Simulation summary

Within MACE-MPA-0 (machine-learned potential), CoPdSi (space group P4/nmm) is found to have a volume of 13.7 Å³ per atom.

Within PET-OMat-S (machine-learned potential), trigonal Hf<sub>2</sub>TiCr<sub>3</sub>C<sub>2</sub> (space group P3m1, No. 156) is found to have a volume of 13.4 Å³ per atom.

Within OFR2, delta′-dititanium nitride (space group I4<sub>1</sub>/amd, No. 141) (+2.4% strain along [001], no Poisson relaxation) is found to have a density of states within about 0.2 eV of the Fermi level of 0.412 states/eV per atom, an energy relative to the unstrained cell of 6.266 meV/atom and a uniaxial stress, positive in tension of 7.037 GPa.

Within PET-OMat-S (machine-learned potential), monoclinic CrWRh<sub>10</sub> (space group Cm, No. 8) is found to have a lowest optical phonon at the zone centre (negative if imaginary) of 86.54 cm⁻¹.

tetragonal NbRh<sub>2</sub>Zn (space group I4/mmm, No. 139) was studied in PBEsol+DMFT, where its largest lasting moment of a d shell in the paramagnet equals 0.087 μB, its largest instantaneous moment of a d shell equals 1.701 μB and its mass enhancement of the quasiparticles equals 1.110.

Within rVV10, Ge3H12AlN (space group R3m) is found to have an elastic constant C44 of 5.26 GPa.

Within GGA-PBEsol, tetragonal V<sub>4</sub>Re<sub>3</sub> (space group I4/mmm, No. 139) is found to have a density of states within about 0.2 eV of the Fermi level of 0.545 states/eV per atom.

Within PBE0, monoclinic C<sub>12</sub>F<sub>8</sub>N<sub>4</sub>S<sub>2</sub> (space group C2/m, No. 12) (under 3 GPa pressure) is found to have a calculated smallest direct gap of 2.031 eV.